[SevenNet-0 (machine-learned potential)] BiMgTl (P4/nmm, tetragonal) (remark: doubtful: it relaxed to a cell whose proportions differ from the given one's by over 8%): E_form = -0.2 eV per atom
[PBEsol] ordered Mo0.5W0.5Si2 (Cmmm, orthorhombic): electron-phonon resistivity at 300 K = 13 uOhm cm